Computed values

Compound, Symmetry, Case, Functional, Remark, Result
methylated a-SiO₂ (SiOCH model) with 2.8 Si-CH₃ and 1.4 OH per nm², -, "reaction OH* + BuNH2 → C4H10N* + H2O (BuNH2 = butylamine), 1.45 nm² supercell, gas pressure 10 Pa", transition-state theory on optB88-vdW//r²SCAN+rVV10, not checked against measurements; one patch of a glass that a learned potential made; the slab may have a lower form, Arrhenius activation energy for desorption of the gaseous product at 250 °C 0.33 eV; common logarithm of k_des in s⁻¹ for the volatile product at 250 °C 11.8
gas-phase reaction SnCl3 → SnCl2 + Cl, -, -, a collision-limit estimate on PBE0-D3(BJ), not checked against measurements, log10 of the upper limit to the high-pressure-limit rate constant (s⁻¹) at 200 °C -4.6; log10 of the upper limit to the high-pressure-limit rate constant (s⁻¹) at 300 °C -0.9; log10 of the upper limit to the high-pressure-limit rate constant (s⁻¹) at 400 °C 1.6
amorphous InGaZnO₄, -, "Zn atom (bonded to 5 O; to 6 O without the defect; 3.25 Å from the defect) at interstitial H (charge +1; as a hydroxyl; nearest metals Ga at 2.4 Å, In at 2.6 Å, Ga at 2.8 Å, Ga at 2.9 Å and Zn at 3.0 Å)", LAK on r²SCAN geometries, such values missed their lab check; a learned potential made the glass; includes a lasting rearrangement of the glass, ⁶⁷Zn C_Q 20.4 MHz
"IrI₃* -> IrI₂* + I* on IrSi(011) with Si termination, in the b < a < c setting", -, -, rev-vdW-DF2, -, "d_TS(Ir-I), breaking bond 3.26 Å; magnitude of the TS imaginary frequency with the slab atoms held fixed 27 cm⁻¹; net charge on the adsorbate at the saddle point (Bader partitioning) -1.09 e; ΔZPE‡ (forward) 0.00 eV"
"Ru (0001), bare", -, "reaction C2H5O* + H2O → EtOH + OH* at a full inhibitor layer of ethanol (bound by EtOH → C2H5O* + ½ H2; 5.7 per nm²), 1.57 nm² supercell", r²SCAN+rVV10, this method missed its lab check on layers' densities and losses, "energy of the adsorbed products relative to the separated reactants -0.52 eV; reaction energy including product desorption, relative to the separated reactants 0.42 eV; desorption energy of the gaseous by-product 0.94 eV"
diamond cubic Si, Fd-3m, "Y on Si's site, net spin 0 μB at charge +1 and 1 μB at charge 0", DFT (r2SCAN), such values missed their lab check, emission linewidth at 0 K for electron capture by the +1 charge state 0.03 eV
single Cu adatom on a pseudomorphic Pd monolayer on Cu(100), -, -, transition-state theory on r²SCAN+rVV10, "not checked against measurements; a lower route may have been missed; the adatom is partly embedded, or the surface buckles under it; probably depends on the cell's size; the added element's arrangement is assumed; the prefactor is assumed, and may be tenfold off", adatom-surface atom exchange rate per path at 25 °C 6e-06 s⁻¹; adatom-surface atom exchange rate per path at 100 °C 0.023 s⁻¹; adatom-surface atom exchange rate per path at 250 °C 270 s⁻¹; adatom-surface atom exchange rate per path at 400 °C 49000 s⁻¹
centrosymmetric orthorhombic (Pbcn) Hf₀.₅Zr₀.₅O₂ with Sn dopants on 37.5% of the metal sites, -, "zero stress, one Sn₁₂Hf₁₀Zr₁₀O₆₄ special quasirandom structure (SQS)", r²SCAN+rVV10, not checked against measurements, shortest edge length of the pseudo-cubic unit cell 4.888 Å; middle pseudocubic lattice parameter 5.203 Å; longest edge of the pseudocubic cell 5.696 Å
amorphous WO3 with 4.1 OH per nm² (a model of tungsten's native oxide), -, "reaction O-H* + Ru(tmm)(CO)3 → O-Ru(CO)3(tmm·H)* (Ru(tmm)(CO)3 = tricarbonyl(trimethylenemethane)ruthenium) at a full inhibitor layer of trimethoxy(propyl)silane (bound by Si(nPr)(OMe)3 + H* → SiC5H13O2* + CH4O; 2.0 per nm²), less one molecule per cell,, 1.46 nm² cell, gas at 10 Pa", transition-state theory on r²SCAN+rVV10, "not checked against measurements; an unconfirmed saddle; one patch of a glass that a learned potential made; the product can fall back, so it assumes a further step that takes 1 s; with estimated vibrations", "log10 of net reaction events per site per second at 150 °C, disregarding competing reactions -7.8; log10 of net reaction events per site per second at 250 °C, disregarding competing reactions -9.0; log10 of net reaction events per site per second at 350 °C, disregarding competing reactions -9.8"
CH₃O adlayer on the Mo/Si-terminated (110) surface of tetragonal MoSi₂, -, surface cell area 1.25 nm², rev-vdW-DF2, "not checked against measurements; the surface itself rearranges; at best metastable in rev-vdW-DF2; may be far too high, as forms that rebuild the surface were set aside", "average formation energy ΔE_form per adsorbed species at 11.2 adsorbates/nm², with gaseous CH₄, H₂O and H₂ as references 0.79 eV; average formation energy ΔE_form per adsorbed species at 12.8 adsorbates/nm², with gaseous CH₄, H₂O and H₂ as references 1.41 eV"
*WOI → *WO + *I over W(110), -, -, optB88-vdW//rev-vdW-DF2, this method puts whole depositions too far uphill, ΔE_rxn (species adsorbed separately) 0.35 eV
an isolated pair of neutral Mn and As atoms, -, "lowest electronic state found, positive if the As end is positive", scalar-relativistic r²SCAN, -, electric dipole moment at an internuclear distance of 0.25 Å -0.47 D; electric dipole moment at an internuclear distance of 0.3 Å 0.14 D; electric dipole moment at an internuclear distance of 0.35 Å 1.99 D; electric dipole moment at an internuclear distance of 0.4 Å -0.33 D; electric dipole moment at an internuclear distance of 0.45 Å -0.19 D; electric dipole moment at an internuclear distance of 0.5 Å 0.13 D
the reaction Rh(CH2CHCHCH)* → Rh* + CH2CHCHCH* on Rh(111), -, -, rev-vdW-DF2, this method puts whole depositions too far uphill, ΔE_rxn (species adsorbed separately) 0.23 eV
Si-H bond breaking by aqueous OH⁻ etchant on silicon (Si(SiH₃)F₂-H cluster model), -, "associative attack at 1 molar etchant, with 3 more water molecules included explicitly", r²SCAN-D4/SMD//B3LYP-D4, this method missed its lab check; the change with temperature is unreliable, "log10 k (Eyring, per bond, k in s⁻¹, 80 °C, 1 M etchant) 5.4"
Si-terminated tetragonal WSi₂(112) with one W atom 3.1 Å below the surface replaced by Ti, -, -, rev-vdW-DF2, this method missed its lab check on pure metals, "substitution energy of Ti for W relative to bulk Ti and bulk W -0.37 eV; impurity segregation energy, E(this site) − E(same site type 5.1 Å deep) -0.01 eV"
gaseous TiH3, -, name: titanium trihydride, ωB97M-V//ωB97X-D3(BJ), -, energy of the rearranged cation relative to the cation at the neutral geometry -1.87 eV; energy change on structural relaxation of the anion after vertical electron attachment -0.25 eV
clean alpha-Al₂O₃ (0001), -, "ordered monolayer of the carboxylic acid C12H24O3 (R-COOH → RCOO* + H*, R = 11-hydroxyundecyl, H* on a surface anion), coverage 2.56 molecules nm⁻², 1 per surface cell", rev-vdW-DF2, this kind of calculation missed its lab check; such changes were mostly too negative, "surface-dipole contribution to the work function change on coating (vacuum-level step, no band bending) -1.84 eV"
trigonal Ta₂N, #162, "Mn_Ta defect, chemical potentials bounded by the elemental phases or spontaneous vacancy formation, competing compounds not considered", DFT (r2SCAN), not checked against measurements, dissolution energy of Mn from bulk Mn (Ta-rich) 1.22 eV; dissolution energy of Mn from bulk Mn (N-rich) -0.32 eV
antimonselite (Sb₂Se₃), -, "Ge_Sb defect, substitutional on Wyckoff site 4c, surrounded by 6 selenium atoms at a mean 2.95 Å, atoms taken from and returned to the pure elements", hybrid DFT (HSE06), not checked against measurements, ΔH_f (E_F = E_VBM + E_g/2) 0.28 eV; stable charge state q at midgap E_F -1 e; energy of formation for net charge +3 with the electron chemical potential at the VBM -0.93 eV; energy of formation for net charge -1 with the electron chemical potential at the VBM 1.01 eV
GaN(112̄0) clean surface, -, "reaction GaCl3(g) → GaCl2* + Cl* (dissociative adsorption; GaCl2 goes to the Ga atom and Cl to the N atom) at two bonded surface atoms (bare Ga and bare N), 1.14 nm² surface cell", r²SCAN+rVV10, this method missed its lab check on barriers; a lower path may exist; its electronic state is in doubt, ΔE‡ (from the adsorbed state) 3.41 eV; apparent activation energy (TS relative to the separated reactants) 0.19 eV
rock salt AlN with Mg on 16.7% of the cation sites and Ti on 16.7% of the cation sites, -, "stress-free, one quasi-random Al32Mg8Ti8N48 cell", DFT (PBEsol), not checked against measurements, cell length a 4.122 Å
single-atom Zn on a free-standing graphene monolayer with a C divacancy, -, activated state for permeation through the membrane, r²SCAN+rVV10, -, "atom-to-midplane distance of the sheet 1.33 Å; q_Bader(Zn) 0.68 e; Hirshfeld spin population of Zn, N↑ − N↓ 0.00 μB; total spin moment M_tot 0 μB; shortest Zn-C distance 2.10 Å; energy required to deform the sheet 0.99 eV"
zinc-blende GeSi, F-43m, "vacancy on Ge's site, ordered model, charge +2, no free-carrier scattering, 1e20 defects/cm³", HSE06 (partly with r²SCAN force constants) + T-matrix and Boltzmann transport, "the same calculation in r2SCAN missed its lab check on dopants that give free carriers; from a small supercell, whose images affect the defect strongly; the real, disordered material conducts heat much less well; a lower structure may have been missed; this charge state may not be the stable one; rough, as an atom is too loosely held to be harmonic", "k_L (T = 300 K, boundary scattering length 20 nm) 6.45 W/mK; k_L (T = 300 K, boundary scattering length 100 nm) 10.4 W/mK; k_L (T = 300 K, boundary scattering length 1000 nm) 13.5 W/mK"
β-Ga2O3 (C2/m) with Ta on 8.33% of the Ga sites (3.2×10²¹ cm⁻³), -, "periodic array of neutral dopants, site beside 6 O, at the undoped r2SCAN lattice, no spin-orbit coupling", TASK on r²SCAN geometries, "the same calculation in HSE06 missed its lab check; dopant states pin the Fermi level, so the carrier count is an estimate", "rigid-band blue shift of the absorption edge of the undoped host at the same electron density 1.148 eV; electron effective mass from the plasma frequency (undoped host, rigid bands, same n) 0.467 m_e; unscreened plasma energy E_p for an equal density of conduction electrons in the frozen band structure of the undoped crystal 1.94 eV"